Compound  Space group  System  experiment  Theory  Remark  Result
Mo2W2SeTe7  Pm  1 + 1 superlattice  -  DFT (PBE)  doubtful  hole eff. mass (directional harmonic avg.) 0.557 m_0
CaMg2Sb2  P-3m1  -  -  WC  -  hole eff. mass (directional harmonic avg.) 0.206 m_0
Cd1 Hg2 Mg2 Te6 Zn1  Pmm2  1 + 1 superlattice  -  r2SCAN meta-GGA  -  hole eff. mass (directional harmonic avg.) 0.229 m_0
Bi2ScFeO6  R3  1 + 1 superlattice  -  r2SCAN meta-GGA  -  hole eff. mass (directional harmonic avg.) 1.660 m_0; highest spin magnetic moment among all atomic sites 4.094 μ_B
Al1 Ga1 N2  Pmc2₁  -  -  DFT (PBEsol)  -  hole eff. mass (directional harmonic avg.) 0.605 m_0
ScAlB2N4  P3m1  2 + 2 superlattice  -  DFT (PBEsol)  -  hole eff. mass (directional harmonic avg.) 0.971 m_0
rock-salt silver chloride  Fm-3m  -  -  r2SCAN+D3(BJ)  -  hole eff. mass (directional harmonic avg.) 0.687 m_0
LiScSeS  P-6m2  1 + 1 superlattice  -  DFT (PBE)  -  hole eff. mass (directional harmonic avg.) 0.652 m_0
Mo2 S1 Se3  P3m1  -  -  DFT-LDA  -  hole eff. mass (directional harmonic avg.) 0.934 m_0
Ag1 In2 Na1 Se4  Pc  2 + 2 superlattice  -  DFT (PBEsol)  -  hole eff. mass (directional harmonic avg.) 0.178 m_0
H2CaCdO2Cl2  P3m1  1 + 1 superlattice  -  r2SCAN+D3(BJ)  doubtful  hole eff. mass (directional harmonic avg.) 1.885 m_0
Al2 Cs1 F8 K1  P-4m2  1 + 1 superlattice  -  DFT (PBEsol)  -  hole eff. mass (directional harmonic avg.) 4.797 m_0
As1 Ge1 Mg1 P1  I2₁2₁2₁  1 + 1 superlattice  -  DFT (PBEsol)  -  hole eff. mass (directional harmonic avg.) 0.204 m_0
Li1 Na1 Nb2 O6  R3  -  -  DFT (PBE)  -  hole eff. mass (directional harmonic avg.) 2.406 m_0
wurtzite gallium nitride  P6₃mc  -  hole mass = 0.6 m_e (density-of-states)  DFT (PBEsol)  -  hole eff. mass (directional harmonic avg.) 0.422 m_0
zirconium tetrachloride  P2/c  -  -  DFT-LDA  doubtful  hole eff. mass (directional harmonic avg.) 1.400 m_0